According to SevenNet-l3i5 (machine-learned potential), Br substituting for S (site 3 of 6) in Hg2Zn2S3Te [Pm] (1 in 12) has a ΔE_sub of -0.43 eV.

According to OFR2, CoNi2RuCu3 [Imm2] (remark: doubtful: it includes the strain energy of another functional's geometry) has a formation energy from the elements of 0.18 eV/atom.

At the LDA level, WS2O [P6/mmm] shows a density of states within about 0.4 eV of the Fermi energy of 0.387 states/eV per atom.

According to HSE12, the (110) surface of YScAgCu [F-43m] (7.2 Å film) has a WF of 3.29 eV.

According to PBEsol+D3(BJ), the (010) surface of Ba2Bi2O2Te3 [C2/m] (8.7 Å film) has an electron affinity (EA) of 3.20 eV.

At the r²SCAN level, GaScO3 [R3c, rhombohedral] shows a bulk elastic modulus of 195 GPa.

According to HSE, a neutral Bi vacancy in In2SbBi [I-42d] (32-atom cell, from the pure elements) (remark: doubtful: it includes the strain energy of another functional's geometry) has an E_f of 2.92 eV.

According to GGA-PBEsol, Ti4MoWP4 [P4/m] has a formation energy from the elements of -1.02 eV/atom.

At the GGA-PBEsol level, ThCrS3 [Pnma, orthorhombic] (remark: not the ground state) shows a mean atomic volume of 18.4 Å^3/atom.

According to HSE, the Ir_Mg defect in geikielite (MgTiO3) (1 in 8) (remark: doubtful: it includes the strain energy of another functional's geometry) has a ΔE_sub of 7.12 eV.

According to GGA-PBEsol, Ta2Ru3 [I4/mmm, tetragonal] has a density of states within about 0.4 eV of the Fermi energy of 0.703 states/eV per atom.

At the r²SCAN level, the (010) face of La2AlSi [P21/m, monoclinic] (12.2 Å film) shows a density of states within about 0.2 eV of the Fermi energy of 0.607 states/eV per atom.

According to HISS+SOC, the (010) surface of RbHg2InTe4 [I222] (13.2 Å film) has an electron affinity (EA) of 3.58 eV.

According to r²SCAN+D4, a sheet of CaSb2F12 [C2] (1 layer) has a directional harmonic mean hole mass ⟨1/mh*⟩⁻¹ of 5.596 m_0.

According to GGA-PBEsol, the (100) surface of HfFe4Ge2 [P42/mnm] (6.9 Å film) has a magnetic moment of 0.72 μB/atom.

At the LDA level, InSbS [C2/m, monoclinic] shows an electron band mass of 0.16 m_0.